DFT results

InGaZnO4 (amorphous), In atom (bonded to 5 O at 2.03 to 2.22 Å), non-defective cell, melt-quench realization 1
functional: HSE06 on r2SCAN geometries
remark: such values missed their lab check, which had only other elements; a learned potential made the glass
¹¹⁵In quadrupolar coupling constant C_Q: 199 MHz